| formula | system | theory | remark | result |
|---|---|---|---|---|
| clean (2 × 1) Si(001) surface | band of the rock of SnH2 bonded to Ge (mixed with the torsion of SnH2 bonded to Ge; one mode per cell) at the reacting site after the step SnH4(g) → SnH3* + H* (at neighbouring atoms of two dimers in one row (bare Si and bare Ge)), 2.4 nm² cell | r2SCAN+rVV10 | not checked against measurements; the product may have lower forms | infrared intensity (per cell, field normal to the surface) 0.0 km/mol |
| wet-etch step in which aqueous HF cleaves the Si-H bond on silicon (modeled as the cluster Si(SiH3)3-H) | 2 further explicit waters, etchant at 1 mol/L, associative path | ωB97M-V/SMD//B3LYP-D4 | this method missed its lab check; the change with temperature is unreliable | Gibbs energy barrier at 80 °C (largest rise from the reactants or any minimum reached first) 143.1 kJ/mol; log10 of the Eyring rate per bond in s⁻¹ (80 °C, 1 mol/L of etchant) -8.3 |
| the intermediate in the aqueous cleavage of the Si-O bond of Si(OSiH3)2(O⁻)-OSiH3 (a cluster model of SiO2 in an alkali) by F⁻ | 3 further explicit waters, etchant at 1 mol/L, associative path; at this point: adduct | B3LYP-D4/C-PCM | continuum solvation is poor at so high a charge | Si-O distance (bond to the leaving group) 1.835 Å; Si-F distance (new bond) 1.752 Å; angle between the new bond and the bond to the leaving group 171 degrees |
| bare Ir(111) surface | N atom (in C6H18N3Ti; bonded to 2 C and Ti) of the adsorbed product of the step Ti(NMe2)4 → Ti(NMe2)3* + NMe2*, coverage 0.98 per nm² | r2SCAN ΔSCF on r2SCAN+rVV10 geometries | its lab check passed, but had no case like this; the product may have lower forms; the hole is probably overscreened in this small cell | core-level N 1s binding energy (from the Fermi level, calibrated to one measured line) 397.79 eV |